diffusion of an interstitial Rh atom along the Σ5[001](310) symmetric tilt GB in RhAl (CsCl structure) by DFT-r2SCAN (remark: not checked against measurements) → ΔE_seg (reference: same defect in bulk RhAl, negative = segregation favored) -6.65 eV